Calculated properties

ordered In0.8Al0.2As (space group Imm2)
functional: PBEsol
bulk elastic modulus: 58 GPa